compound & case & theory & Bader charge of C (ground state) [e] & Bader charge of C (with the core hole, counting its charge) [e] & adsorbate's gain of Bader electrons with the core hole (which overstates the charge transfer) & range of the initial-state C 1s shifts over the like atoms (highest less lowest) [eV] \\
\hline
α-cristobalite SiO2(101) with 4.9 single silanols per nm² & C atom (in a molecule with no bond to the surface; bonded to H, 2 C and Hf; one of 10 alike) of intact adsorbed HfCp2Cl2, coverage 0.61 per nm² & r²SCAN on r²SCAN+rVV10 geometries & -0.15 & -1.27 & 0.05 & 0.39 \\